First-principles data

revPBE run on IrAu3N (space group Pm-3m) finished: density of states within about 0.2 eV of the Fermi level = 0.824 states/eV per atom
revTPSS run on GaInNSb (space group R3m, rhombohedral) finished: density of states within about 0.2 eV of the Fermi level = 0.214 states/eV per atom
GGA-PBEsol run on TaN (space group P-62m) (remark: doubtful: the k-mesh, or the interpolation on it, may be too coarse) finished: density of states within about 0.2 eV of the Fermi level = 0.095 states/eV per atom
revTPSS run on AgCu₂Ni (space group R-3m, rhombohedral) finished: density of states within about 0.2 eV of the Fermi level = 0.527 states/eV per atom, mean Fermi velocity = 5.550 10⁵ m/s, spin polarisation near the Fermi level = -15.89 %, largest spin moment on one atom = 0.212 μB
LDA run on CoPdSi₄ (space group P4/mmm, tetragonal), biaxial ε∥ = +1.5%, (001) plane finished: density of states within about 0.2 eV of the Fermi level = 0.213 states/eV per atom
GGA-PBE run on GeSi₃Ti₃Zr (space group Pm, monoclinic), biaxial ε∥ = +1.5%, (010) plane finished: density of states within about 0.2 eV of the Fermi level = 0.325 states/eV per atom, energy relative to the unstrained cell = 5.568 meV/atom, mean in-plane stress, positive in tension = 3.530 GPa
r²SCAN run on CaSi₂ (space group I4/mmm, tetragonal) finished: density of states within about 0.2 eV of the Fermi level = 0.316 states/eV per atom, mean Fermi velocity = 10.71 10⁵ m/s, energy relative to the R-3m (form 1) structure = 277.1 meV/atom
revPBE run on HfNiSi₂ (space group P4/mmm, tetragonal) finished: density of states within about 0.2 eV of the Fermi level = 0.476 states/eV per atom, mean Fermi velocity = 4.991 10⁵ m/s
r²SCAN run on NiCu5 (space group C2/m), +1% biaxial strain in the (001) plane finished: density of states within about 0.2 eV of the Fermi level = 0.399 states/eV per atom, energy relative to the unstrained cell = 2.065 meV/atom, mean in-plane stress, positive in tension = 3.153 GPa
GGA-PBEsol run on Cr₂N₃Nb (space group Immm, orthorhombic) finished: density of states within about 0.2 eV of the Fermi level = 0.342 states/eV per atom, spin polarisation near the Fermi level = -16.09 %, largest spin moment on one atom = 2.289 μB
GGA-PBEsol run on COV₂ (space group R-3m, rhombohedral) finished: density of states within about 0.2 eV of the Fermi level = 0.532 states/eV per atom, mean Fermi velocity = 4.018 10⁵ m/s
GGA-PBE run on AlPrSn (space group I4₁md, tetragonal), biaxial ε∥ = +1.5%, (001) plane finished: density of states within about 0.2 eV of the Fermi level = 2.226 states/eV per atom, spin polarisation near the Fermi level = 83.70 %, largest spin moment on one atom = 2.151 μB, energy relative to the unstrained cell = 2.959 meV/atom, mean in-plane stress, positive in tension = 1.258 GPa